First-principles data

crystal & case & functional & remark & result \\
\hline
the reaction BH2OC(CH3)(CHC(CH3)(O))* → BHOC(CH3)(CHC(CH3)(O))* + H* on Mo(111) & - & RPBE//rev-vdW-DF2 & not checked against measurements & reaction energy E$_{rxn}$, non-interacting separate adsorbates -0.47 eV \\
the reaction CH3CO* → CH3* + CO* on Ru(0001) & - & rev-vdW-DF2 & not checked against measurements & reaction energy E$_{rxn}$, non-interacting separate adsorbates -0.68 eV \\
amorphous HfO$_{2}$ surface with an OH density of 6.7 nm⁻² & reaction [C4H9S]* + Hf(NMe2)4 → NMe2* + [C4H9S]Hf(NMe2)3 (Hf(NMe2)4 = tetrakis(dimethylamido)hafnium) at a full inhibitor layer of butanethiol (bound by BuSH + OH* → C4H9S* + H2O; 3.3 per nm²), 1.19 nm² cell & ωB97M-V//r²SCAN+rVV10 & not checked against measurements; one patch of a glass that a learned potential made & E(adsorbed products) − E(separated reactants) -0.47 eV; energy of the separated products relative to the separated reactants 0.06 eV \\
amorphous SiO$_{2}$ surface with an OH density of 4.1 nm⁻² & reaction O-H* + Ru(C6H6)(chd) → O-Ru(C6H6)(chd·H)* (Ru(C6H6)(chd) = (benzene)(1,3-cyclohexadiene)ruthenium), 1.45 nm² cell & rev-vdW-DF2//r²SCAN+rVV10 & not checked against measurements; one patch of a glass that a learned potential made; the slab has a lower form & E(adsorbed products) − E(separated reactants) -1.22 eV \\